the reaction Ru(CH2CHCHCH2)(PhEt)* + O* → Ru(CH2CHCCH2)(PhEt)* + OH* on Ru(10-15), PhEt: ethylbenzene
functional: rev-vdW-DF2
C-H distance in the transition state (breaking bond): 1.50 Å
H-O distance in the transition state (forming bond): 1.28 Å
magnitude of the transition state's imaginary frequency (rigid slab): 1661 cm-1
net Bader charge on the adsorbate in the transition state: -1.28 e
zero-point correction to the forward barrier: -0.16 eV

H-transfer step from adsorbed CH3CH(CH3)OH to the Mo(110) surface, CH3CH(CH3)OH* → CH3C(CH3)OH* + H*
functional: rev-vdW-DF2
C-H distance in the transition state (breaking bond): 1.51 Å
magnitude of the transition state's imaginary frequency (rigid slab): 1051 cm-1
net Bader charge on the adsorbate in the transition state: -0.36 e
zero-point correction to the forward barrier: -0.19 eV

the reaction cyclo[CCCH2CH2CCHCH2CH2]* + O* → cyclo[CCCH2CH2CCCH2CH2]* + OH* on Ir(211)
functional: rev-vdW-DF2
remark: a much lower path may exist
C-H distance in the transition state (breaking bond): 1.47 Å
H-O distance in the transition state (forming bond): 1.17 Å
magnitude of the transition state's imaginary frequency (rigid slab): 1284 cm-1
net Bader charge on the adsorbate in the transition state: -0.98 e
zero-point correction to the forward barrier: -0.15 eV

H-transfer step from adsorbed CHCHCO to the Rh(111) surface, CHCHCO* → CCHCO* + H*
functional: rev-vdW-DF2
C-H distance in the transition state (breaking bond): 1.58 Å
magnitude of the transition state's imaginary frequency (rigid slab): 792 cm-1
net Bader charge on the adsorbate in the transition state: -0.65 e
zero-point correction to the forward barrier: -0.13 eV